Task: estimate the GGA-PBEsol result for orthorhombic ZnAu (space group Pnma).
Answer: N(E) within ~0.2 eV of EF 0.286 states/eV per atom